Relaxed structures from a DFT study of interstitial H at the As core of the 90° Shockley partial in AlAs (F-43m)

They can include metastable forms and reference structures, such as a clean host or a free molecule. Learned potentials proposed many of the starting structures, and made any amorphous part.

The defect in the dipole's cell (Al288As288H, charge -1), relaxed in r2SCAN:
577
Lattice="19.6482 -19.728 0.0167 22.0094 19.728 -0.0284 0 0 16.0645" pbc="T T T"
Al 22.729 -16.02 0.012
As 22.63 -13.558 0.009
Al 18.007 -12.732 0.009
As 10.982 -10.281 0.014
As 17.978 -10.27 0.008
As 24.896 -10.246 0.006
Al 20.303 -9.448 0.009
As 20.34 -6.989 0.012
As 27.229 -6.996 0.013
Al 15.716 -6.153 0.002
Al 22.661 -6.158 0.01
Al 29.536 -6.204 0.029
Al 8.61 -6.123 0.014
As 29.592 -3.753 0.034
As 36.303 -3.821 -0.001
As 8.518 -3.667 0.016
As 15.848 -3.696 0.001
As 22.782 -3.7 0.015
Al 3.816 -2.859 0.006
Al 18.21 -2.875 0.008
Al 25.102 -2.861 0.002
As 18.572 -0.433 0.002
As 25.419 -0.412 0.009
Al 1.106 0.418 0.009
Al 7.93 0.407 0.039
Al 20.89 0.417 -0.006
As 28.161 2.831 0.001
As 35.505 2.824 0.037
As 21.186 2.871 0.004
Al 23.514 3.709 0.005
Al 37.818 3.709 -0.008
Al 16.682 3.751 0.004
As 30.634 6.092 0.014
As 16.751 6.192 0.008
As 23.625 6.171 0.003
Al 19.046 6.998 0.002
Al 25.948 6.999 0.013
Al 32.977 6.954 -0.007
As 12.151 9.428 -0.011
As 19.066 9.449 0.002
As 25.993 9.461 -0.002
Al 14.455 10.218 0.021
Al 21.363 10.283 -0.006
Al 28.32 10.286 0.005
As 21.324 12.742 -0.015
As 28.298 12.75 -0.012
Al 16.727 13.468 -0.002
Al 23.628 13.571 -0.017
Al 18.899 16.819 -0.017
As 3.444 -0.412 0.07
Al 30.525 3.606 0.144
As 14.432 12.661 0.055
Al 31.911 -3.065 0.214
Al 13.971 0.613 0.257
As 32.438 -0.668 0.724
Al 11.646 0.608 1.365
As 34.751 -0.64 1.759
As 12.257 -3.578 1.861
As 10.961 2.933 1.925
As 16.992 -16.845 2.018
Al 19.299 -16.011 2.02
As 19.174 -13.554 2.015
As 26.062 -13.522 1.994
Al 14.475 -12.764 2.015
Al 21.486 -12.732 2.016
As 14.472 -10.281 2.012
As 21.452 -10.274 2.015
As 28.334 -10.275 2.003
Al 30.65 -9.523 2.014
Al 9.824 -9.401 2.026
Al 16.811 -9.45 2.018
Al 23.759 -9.443 2.018
As 30.642 -7.093 2.02
As 16.853 -6.981 2.025
As 23.789 -6.988 2.018
As 9.84 -6.908 2.018
Al 19.193 -6.163 2.022
Al 26.1 -6.175 2.017
Al 12.191 -6.062 1.952
As 5.033 -3.665 2.022
As 19.322 -3.702 2.031
As 26.189 -3.717 2.015
Al 35.157 -3.065 2.009
Al 21.662 -2.864 2.021
Al 28.5 -2.923 2.027
Al 14.701 -2.82 1.992
As 28.765 -0.458 1.954
As 21.964 -0.411 2.027
Al 17.539 0.401 2.042
Al 24.296 0.434 1.998
Al 39.371 0.432 1.987
As 4.223 2.873 2
As 17.761 2.861 2.013
As 24.663 2.884 2.017
Al 34.19 3.586 2.016
Al 20.061 3.699 2.017
Al 27.027 3.691 2.019
Al 6.486 3.759 1.965
Al 13.227 3.794 1.975
As 34.14 6.082 1.995
As 13.289 6.23 2.008
As 20.172 6.159 2.012
As 27.123 6.162 2.015
Al 8.711 7.015 1.962
Al 15.599 6.981 2.015
Al 22.478 7 2.011
Al 29.471 6.96 2.032
As 15.611 9.423 2.025
As 29.51 9.448 2.008
As 22.518 9.462 2.005
Al 17.907 10.241 2.014
Al 24.831 10.297 2.005
As 17.877 12.691 2.013
As 24.809 12.76 1.995
Al 20.162 13.541 1.999
Al 27.129 13.6 1.998
As 20.057 15.997 1.988
Al 22.338 16.847 1.983
As 22.028 19.303 1.995
Al 32.941 -6.332 2.114
Al 7.359 -2.787 2.058
As 15.264 -0.425 2.07
Al 4.648 0.428 2.054
As 31.749 2.761 2.134
As 32.906 -3.905 2.244
As 7.027 -0.339 2.18
Al 31.019 0.38 2.417
As 11.79 -0.389 3.68
Al 35.755 0.402 3.847
Al 11.202 -2.76 3.931
As 38.139 -0.426 3.911
Al 27.689 0.404 3.939
As 20.447 -16.849 4.028
Al 22.746 -16.02 4.031
As 15.675 -13.567 4.018
As 22.629 -13.564 4.024
Al 18.004 -12.74 4.021
Al 24.927 -12.738 4.019
As 10.987 -10.273 4.028
As 17.979 -10.278 4.022
As 24.884 -10.287 4.023
Al 20.303 -9.454 4.023
Al 27.188 -9.49 4.016
Al 13.314 -9.401 4.012
As 27.184 -7.052 4.025
As 20.343 -6.994 4.025
As 13.336 -6.912 3.994
Al 29.502 -6.339 4.028
Al 22.661 -6.161 4.025
Al 15.697 -6.124 4.031
Al 8.683 -6.004 4.029
As 29.483 -3.921 4.017
As 36.3 -3.787 4.035
As 15.798 -3.659 4.044
As 22.783 -3.702 4.026
As 8.715 -3.489 4.038
Al 3.8 -2.868 4.023
Al 18.182 -2.857 4.038
Al 25.103 -2.876 4.021
As 3.46 -0.417 4.022
As 25.379 -0.418 4.013
Al 1.145 0.427 4.008
Al 14.087 0.389 4.046
As 28.194 2.841 4.038
As 14.315 2.862 3.97
As 21.192 2.875 4.027
As 35.453 2.85 3.993
As 7.558 3.016 4.001
Al 16.615 3.678 4.011
Al 23.516 3.718 4.021
Al 37.795 3.698 3.982
Al 9.86 3.786 3.955
As 16.718 6.135 4.019
As 9.852 6.231 3.965
As 23.637 6.183 4.018
Al 12.151 7.014 4.013
Al 19.019 6.964 4.019
Al 25.964 7.014 4.016
Al 32.981 6.964 4.007
As 12.147 9.449 4.022
As 19.054 9.419 4.017
As 26.016 9.485 4.01
Al 14.466 10.191 4.043
Al 21.352 10.266 4.013
Al 28.347 10.329 4.007
As 21.321 12.725 4.006
As 28.359 12.814 3.999
Al 16.728 13.486 4.024
Al 23.623 13.56 4.002
As 23.509 16.017 3.993
Al 18.891 16.845 3.978
As 18.552 -0.414 4.102
Al 20.885 0.421 4.062
Al 30.605 3.622 4.123
As 30.638 6.11 4.058
As 14.458 12.622 4.079
Al 31.705 -3.062 4.229
Al 8.045 0.618 4.275
As 31.176 -0.638 4.739
Al 10.365 0.605 5.387
As 28.892 -0.613 5.815
As 34.84 -0.488 5.873
Al 39.309 0.417 5.935
As 10.972 2.939 5.942
As 16.955 -16.854 6.022
Al 19.276 -16.025 6.031
As 19.164 -13.564 6.032
As 26.06 -13.52 6.043
Al 14.511 -12.722 6.026
Al 21.479 -12.742 6.034
As 14.491 -10.251 6.016
As 21.444 -10.282 6.034
As 28.336 -10.273 6.026
Al 23.752 -9.453 6.029
Al 30.648 -9.501 6.05
Al 9.825 -9.396 6.032
Al 16.828 -9.439 6.029
As 16.87 -6.978 6.026
As 23.777 -7 6.035
As 9.84 -6.905 6.035
Al 19.207 -6.16 6.034
Al 26.09 -6.207 6.037
Al 12.19 -6.059 6.023
As 26.161 -3.755 6.037
As 5.011 -3.695 6.023
As 19.342 -3.704 6.034
As 12.248 -3.573 6.027
Al 28.475 -3.036 6.021
Al 35.134 -2.955 6.015
Al 21.682 -2.866 6.041
Al 7.324 -2.805 6.031
As 22.027 -0.418 6.05
Al 24.346 0.438 6.039
As 4.215 2.879 6.03
As 17.731 2.861 6.029
As 24.663 2.891 6.03
Al 13.26 3.727 5.988
Al 20.044 3.691 6.028
Al 27.015 3.708 6.017
Al 34.272 3.694 6.03
Al 6.487 3.759 6.036
As 13.283 6.179 6.01
As 20.164 6.153 6.029
As 27.121 6.175 6.024
As 34.193 6.162 6.009
Al 8.713 7.011 5.987
Al 15.591 6.955 6.03
Al 22.473 6.993 6.024
Al 29.46 7 6.034
As 15.614 9.396 6.044
As 22.513 9.454 6.022
As 29.504 9.477 6.02
Al 17.908 10.228 6.024
Al 24.828 10.285 6.016
As 17.885 12.677 6.019
As 24.8 12.745 6.01
Al 20.162 13.55 6.01
Al 27.118 13.579 6.002
As 20.05 16.013 5.989
Al 22.334 16.858 5.996
As 22.015 19.317 5.973
As 30.641 -7.064 6.059
Al 32.948 -6.313 6.09
As 32.918 -3.876 6.149
Al 14.662 -2.795 6.072
As 6.753 -0.407 6.109
Al 4.482 0.418 6.07
Al 17.365 0.414 6.095
As 31.942 2.826 6.115
As 14.981 -0.349 6.198
Al 32.613 0.432 6.382
As 10.222 -0.404 7.686
Al 10.838 -2.782 7.94
Al 35.966 0.382 7.85
As 20.428 -16.853 8.043
Al 22.728 -16.02 8.048
As 15.678 -13.561 8.036
As 22.629 -13.558 8.043
Al 18.006 -12.734 8.042
Al 24.92 -12.694 8.037
As 10.988 -10.259 8.044
As 17.979 -10.27 8.042
As 24.897 -10.245 8.04
Al 13.327 -9.425 8.029
Al 20.305 -9.447 8.044
Al 27.209 -9.445 8.034
As 13.369 -6.952 8.01
As 20.347 -6.985 8.047
As 27.232 -6.993 8.047
Al 22.67 -6.155 8.049
Al 8.611 -6.12 8.046
Al 15.722 -6.147 8.037
As 36.293 -3.807 8
As 15.854 -3.691 8.036
Al 3.815 -2.858 8.041
Al 18.217 -2.871 8.048
As 18.585 -0.429 8.043
As 25.562 -0.414 7.981
As 38.275 -0.437 7.969
Al 20.908 0.417 8.045
Al 27.948 0.412 7.976
As 35.463 2.825 8.022
As 7.624 2.882 8.017
As 21.182 2.872 8.037
As 28.226 2.865 7.999
As 14.395 3.014 8.023
Al 23.506 3.713 8.031
Al 30.614 3.654 8.042
Al 37.79 3.7 8.014
Al 9.878 3.772 7.958
Al 16.68 3.754 8.041
As 30.641 6.138 8.033
As 9.848 6.215 7.991
As 16.749 6.194 8.045
As 23.626 6.174 8.035
Al 12.154 6.989 8.019
Al 19.043 7.001 8.038
Al 25.953 6.996 8.03
Al 32.984 6.981 8.013
As 12.147 9.429 8.034
As 19.065 9.451 8.039
As 25.993 9.46 8.028
Al 14.461 10.193 8.047
Al 21.362 10.286 8.029
Al 28.316 10.297 8.024
As 21.324 12.744 8.023
As 28.297 12.758 8.019
Al 16.724 13.475 8.016
Al 23.628 13.573 8.018
As 23.515 16.031 8.008
Al 18.891 16.826 7.998
Al 29.544 -6.207 8.066
As 8.519 -3.665 8.052
As 22.805 -3.692 8.051
As 29.607 -3.744 8.063
Al 25.136 -2.864 8.053
As 3.437 -0.412 8.107
Al 1.098 0.418 8.05
Al 7.932 0.407 8.075
As 14.445 12.628 8.071
Al 31.933 -3.031 8.208
Al 13.968 0.616 8.293
As 32.486 -0.618 8.609
Al 11.646 0.609 9.401
As 34.79 -0.637 9.72
As 12.259 -3.575 9.894
As 16.968 -16.853 10.041
As 19.17 -13.558 10.049
As 26.062 -13.518 10.029
Al 14.484 -12.76 10.046
As 14.477 -10.278 10.044
As 21.455 -10.272 10.05
As 28.332 -10.266 10.04
Al 12.194 -6.058 9.986
Al 35.148 -3.066 10.018
Al 14.703 -2.817 10.025
As 22.048 -0.41 10.047
As 28.854 -0.445 10.049
Al 24.419 0.411 10.025
Al 39.303 0.416 10.017
As 4.223 2.874 10.034
As 10.961 2.934 9.96
As 17.761 2.865 10.048
As 24.664 2.874 10.029
Al 34.188 3.597 10.03
Al 27.011 3.679 10.013
Al 6.486 3.762 10
Al 13.227 3.796 10.01
As 34.152 6.09 10.01
As 13.29 6.231 10.044
As 20.172 6.162 10.046
As 27.129 6.155 10.033
Al 8.71 7.022 9.998
Al 22.479 7.001 10.043
Al 29.459 7.008 10.027
As 22.518 9.463 10.039
As 29.506 9.48 10.034
Al 17.903 10.251 10.045
Al 24.832 10.297 10.035
As 17.866 12.703 10.041
As 24.808 12.76 10.029
Al 20.152 13.551 10.03
Al 27.128 13.6 10.032
As 20.037 16.008 10.016
Al 22.321 16.852 10.013
As 21.984 19.306 10.019
Al 19.28 -16.017 10.051
Al 21.483 -12.732 10.05
Al 30.643 -9.501 10.056
Al 9.831 -9.394 10.057
Al 16.816 -9.447 10.052
Al 23.764 -9.436 10.053
As 30.633 -7.067 10.072
As 16.861 -6.978 10.058
As 23.803 -6.98 10.054
As 9.842 -6.903 10.053
Al 32.947 -6.352 10.11
Al 19.202 -6.158 10.057
Al 26.115 -6.159 10.057
As 5.032 -3.665 10.057
As 19.343 -3.696 10.064
As 26.229 -3.701 10.062
Al 21.689 -2.859 10.06
Al 28.551 -2.905 10.087
Al 7.357 -2.787 10.093
As 15.265 -0.423 10.103
Al 4.644 0.428 10.089
Al 17.54 0.405 10.075
As 31.745 2.793 10.071
Al 20.062 3.703 10.051
Al 15.599 6.985 10.052
As 15.609 9.426 10.064
As 32.92 -3.948 10.2
As 7.024 -0.339 10.215
Al 31.133 0.377 10.364
As 11.789 -0.389 11.713
Al 30.341 3.805 11.754
Al 35.603 0.314 11.915
Al 13.318 -9.402 12.044
As 13.338 -6.912 12.026
Al 11.201 -2.76 11.963
As 3.442 -0.417 12.05
As 38.08 -0.423 11.956
Al 1.12 0.423 12.031
As 35.418 2.795 12.009
As 14.317 2.863 12.003
As 7.559 3.018 12.033
Al 16.616 3.683 12.046
Al 37.765 3.664 12.011
Al 9.86 3.79 11.988
As 9.853 6.236 11.998
As 23.64 6.176 12.045
Al 12.151 7.022 12.046
Al 25.964 7.01 12.038
Al 33.015 6.96 12.027
As 19.051 9.426 12.048
As 26.016 9.481 12.039
Al 21.349 10.271 12.045
Al 28.344 10.329 12.046
As 21.313 12.73 12.037
As 28.358 12.814 12.035
Al 23.616 13.563 12.034
As 23.498 16.019 12.022
Al 18.871 16.863 12.011
As 20.441 -16.849 12.055
Al 22.742 -16.016 12.061
As 15.664 -13.591 12.05
As 22.633 -13.557 12.057
Al 17.994 -12.75 12.055
Al 24.932 -12.723 12.053
As 10.99 -10.277 12.061
As 17.978 -10.285 12.055
As 24.9 -10.267 12.056
Al 20.303 -9.454 12.057
Al 27.204 -9.45 12.052
As 20.352 -6.993 12.059
As 27.222 -7.002 12.064
Al 22.673 -6.153 12.062
Al 29.528 -6.211 12.079
Al 15.699 -6.124 12.062
Al 8.683 -6.005 12.064
As 29.575 -3.773 12.106
As 36.279 -3.775 12.066
As 15.802 -3.658 12.074
As 22.813 -3.695 12.063
As 8.714 -3.49 12.071
Al 3.791 -2.868 12.055
Al 18.187 -2.856 12.064
Al 25.141 -2.861 12.08
As 18.571 -0.414 12.12
As 25.487 -0.412 12.063
Al 14.086 0.39 12.076
Al 20.913 0.416 12.07
As 28.122 2.832 12.063
As 21.2 2.872 12.053
Al 23.528 3.709 12.05
As 16.718 6.141 12.056
As 30.633 6.189 12.079
Al 19.019 6.97 12.051
As 12.146 9.458 12.054
Al 14.462 10.211 12.079
As 14.444 12.641 12.111
Al 16.714 13.501 12.054
Al 31.855 -2.941 12.174
As 32.308 -0.585 12.168
Al 27.868 0.325 12.172
Al 8.046 0.619 12.306
H 31.352 2.763 13.113
Al 10.365 0.607 13.419
As 14.485 -10.265 14.048
Al 39.286 0.402 13.961
As 10.974 2.94 13.974
Al 13.261 3.728 14.019
As 34.181 6.125 14.047
As 13.285 6.18 14.038
Al 8.715 7.02 14.017
Al 24.828 10.282 14.048
As 24.799 12.743 14.039
Al 20.153 13.555 14.042
Al 27.117 13.577 14.037
As 20.037 16.016 14.02
Al 22.323 16.859 14.027
As 22.003 19.318 14.007
As 16.947 -16.863 14.053
Al 19.269 -16.029 14.06
As 19.163 -13.566 14.064
As 26.062 -13.516 14.074
Al 14.503 -12.738 14.056
Al 21.479 -12.738 14.065
As 21.451 -10.277 14.066
As 28.34 -10.263 14.057
Al 30.647 -9.479 14.076
Al 9.827 -9.405 14.07
Al 16.823 -9.446 14.06
Al 23.76 -9.437 14.061
As 16.867 -6.984 14.057
As 23.799 -6.981 14.069
As 30.644 -7.041 14.087
As 9.84 -6.913 14.067
Al 32.944 -6.268 14.128
Al 19.204 -6.164 14.063
Al 26.112 -6.156 14.072
Al 12.189 -6.063 14.055
As 5.009 -3.697 14.053
As 19.339 -3.707 14.06
As 26.235 -3.706 14.086
As 12.248 -3.576 14.057
Al 35.153 -2.955 14.085
Al 21.679 -2.869 14.063
Al 7.322 -2.805 14.061
Al 14.662 -2.797 14.1
Al 28.53 -2.801 14.094
As 34.942 -0.504 14.088
As 6.75 -0.407 14.136
As 22.023 -0.42 14.067
As 29.113 -0.442 14.11
Al 4.478 0.418 14.094
Al 17.371 0.413 14.113
Al 24.346 0.422 14.056
As 4.215 2.88 14.058
As 17.737 2.86 14.058
As 24.665 2.882 14.063
Al 20.052 3.689 14.056
Al 27.007 3.726 14.082
Al 34.355 3.655 14.076
Al 6.486 3.763 14.065
As 20.167 6.152 14.057
As 27.107 6.185 14.06
Al 15.589 6.968 14.064
Al 22.477 6.99 14.053
Al 29.439 6.992 14.099
As 15.608 9.412 14.081
As 22.514 9.452 14.05
As 29.505 9.468 14.059
Al 17.905 10.236 14.056
As 17.875 12.685 14.05
As 32.915 -3.834 14.188
As 14.985 -0.351 14.224
Al 32.558 0.171 14.411
As 32.092 2.642 14.474
As 10.221 -0.405 15.716
Al 27.778 0.356 15.937
As 13.363 -6.961 16.041
Al 10.837 -2.784 15.97
As 38.328 -0.443 16.044
Al 36.035 0.386 16.008
As 7.624 2.882 16.045
Al 9.878 3.772 15.988
As 9.85 6.215 16.019
Al 12.156 6.989 16.046
As 23.516 16.029 16.034
As 20.429 -16.853 16.071
As 15.679 -13.557 16.071
Al 24.92 -12.694 16.068
Al 13.32 -9.436 16.061
Al 27.207 -9.446 16.064
As 14.397 3.012 16.053
